| formula | space group | system | method | remark | result | observed |
|---|---|---|---|---|---|---|
| Nb2CSSe | P3m1 | sheet, 2 layers | r²SCAN+D3(BJ) | - | density of states within about 0.2 eV of the Fermi level 0.232 states/eV per atom | - |
| MoCr | Pm-3m | (110) surface, 12.7 Å film | MS-PBEl | doubtful: it includes the strain energy of another functional's geometry | surface energy 3.17 J/m2 | - |
| PbCaSr2S4 | P2/m | neutral sulfur vacancy defect (Vac_{S}) (next to 1 Ca, 2 Pb and 3 Sr), supercell size: 32 atoms, reference: pure elements | r²SCAN+rVV10 | doubtful: it includes the strain energy of another functional's geometry | formation energy 4.24 eV | - |
| BiAu2Mg | P4/mmm | (1 1 0) slab, 7.3 Å thick film | HSE12s | - | calculated band gap 0.00 eV | - |
| Sn2GaSb | I-42d | (1 1 0) slab, 11.2 Å thick film | MS-B86bl | doubtful: it includes the strain energy of another functional's geometry | surface energy 0.52 J/m2 | - |
| YCoSi | P4/nmm | neutral Y vacancy, 24-atom cell | PBEsol | - | mean outward shift of the defect site's first shell of neighbours -0.029 Å; largest shift of a host atom 0.110 Å | - |
| Te2Se | R3m | freestanding sheet, N = 4 layers | TASK | - | calculated band gap 0.00 eV | - |
| 15R-zinc sulfide | - | - | HSE06 | - | calculated widest gap near the Fermi level 3.370 eV; calculated gap between filled and empty levels 3.370 eV | ZnS (sphalerite, F-43m): band gap = 3.6 eV (at Γ) |
| Ni2Co3 | R-3m | (10-11) slab, 4.2 Å thick film | MEAM (force field) | - | surface energy 2.03 J/m2 | - |
| NbTaMgBa3O9 | P3m1 | neutral barium vacancy defect (Vac_{Ba}) (site 3 of 3), supercell size: 30 atoms, reference: pure elements | r²SCAN+D3(BJ) | doubtful: it includes the strain energy of another functional's geometry | formation energy 10.15 eV | - |
| Nb3TaZr4N8 | Amm2 | neutral oxygen interstitial (O_{i}), supercell size: 32 atoms, reference: pure elements | MACE-MPA-0 (machine-learned potential) | - | formation energy 0.56 eV | - |
| Si5C | P2/m | Sb substituting for Si (site 3 of 5), 1 in 20 | MACE-MPA-0 (machine-learned potential) | - | substitution energy 0.54 eV | - |